As measured, unstrained BiSbSe2Te (phase not stated) has a band gap of 0.3 eV (single crystal, approximate, bulk gap of topological insulator). rhombohedral BiSbSe₂Te (space group R3m, no. 160) (+2% uniaxial strain along [1-100], other dimensions held) was studied in HSE06@PBE (remark: doubtful: the gap is so narrow that the bands may be crossed or inverted), where its calculated E_gap equals 0.0 eV.
Within PBEsol+SOC, cubic LiPb₂Ru (space group Fm3̄m, no. 225) is found to have a DOS within ~0.2 eV of EF of 0.484 states/eV per atom and a mean magnitude of the group velocity on the Fermi surface of 4.534 10⁵ m/s.
Mo3Zr2N5 (space group R-3m) was studied in MACE-MPA-0 (machine-learned potential), where its V/N equals 11 A^3/atom.
Within DFT-PBEsol, trigonal AlBP₂ (space group P3m1, no. 156) (+1% biaxial strain in the (0001) plane) is found to have a V/N of 16 A^3/atom.
Within GW (G₀W₀@PBE), tetragonal ClHgI (space group P4̄m2, no. 115) (+1.5% shear strain between [100] and [001]) is found to have a calculated E_gap of 1.5 eV.
Within HSE06@PBE, monoclinic Na₂PbO₂ (sodium plumbite) (space group C2/c, no. 15) is found to have a calculated lowest direct band-gap energy E_dir of 2.949 eV.
PtHgIn (space group R3m) was studied in DFT (LDA), where its calculated E_gap equals 0.0 eV.
orthorhombic Pb₂ZrTiO₆ (PZT 50/50) (space group Pmm2, no. 25) (at 15 GPa) was studied in DFT-r2SCAN, where its lattice parameter a equals 3.937 Å, its lattice parameter b equals 7.813 Å, its cell parameter along the c axis equals 4.073 Å, its density equals 8.609 g/cm3, its mean NN distance equals 2.023 Å and its shortest Zr–X distance (X in the first shell) equals 1.941 Å.
hexagonal Nb₃S₈Ta (space group P6̄m2, no. 187) was studied in GFN1-xTB (tight binding), where its DOS within ~0.4 eV of EF equals 0.902 states/eV per atom.
hexagonal Ca₂H₃O₆P (space group P6̄2m, no. 189) (+1.2% uniaxial strain along [0001]) was studied in DFT-r2SCAN, where its V/N equals 10 A^3/atom.
Within SevenNet-0 (machine-learned potential), Co6PtNi (space group P4/mmm) is found to have a V/N of 12 A^3/atom.
Within DFT-PBEsol, orthorhombic BrCsGeI₂ (space group Pmmm, no. 47) (-1% biaxial strain in the (001) plane) is found to have a lowest zone-center optical phonon frequency (negative if imaginary) of -30.21 cm⁻¹.